First-principles data

monoclinic TiPt$_2$Se$_5$Te (space group Cm), at 6 GPa
functional: PBEsol+DMFT
largest screened d-shell local moment in the paramagnetic phase: 0.086 Bohr magnetons
largest equal-time local magnetic moment of any d shell: 1.508 Bohr magnetons
quasiparticle mass enhancement: 1.046